Ni5PdFeMn3 (Pmm2); PBEsol (remark: doubtful: the cell and its end members may not have kept one structure); alloy formation enthalpy from the Pmmm parent compounds Fe4PdNi5 and Mn4PdNi5 16.43 meV per atom
Ni5PdFe2Mn2 (Pmmm); WC (remark: doubtful: it includes the strain energy of another functional's geometry); alloy formation enthalpy from the Pmmm parent compounds Fe4PdNi5 and Mn4PdNi5 6.463 meV per atom